Computed values

| Crystal | System | Functional | Remark | Zr 3d core-level shift relative to the free ZrF4 molecule (solid BE from E_F, molecular BE from E_vac) [eV] |
|---|---|---|---|---|
| monoclinic ZrO2(010) sandwiched between TiN(001) electrodes with an excess of 5.5 O atoms/nm² | Zr atom (bonded to 8 O at 2.00 to 2.63 Å; bonded to the added O; 3.4 Å into the monoclinic ZrO2(010) from the electrode's outer plane) at interstitial O (1.8 Å into the monoclinic ZrO2(010) from the electrode's outer plane) in a stack | PBEsol ΔSCF on r2SCAN geometries | atoms' shifts narrowly missed their lab check; one small model of the interface; includes a wider rearrangement of the stack; the oxide's binding energies are probably too high | -9.08 |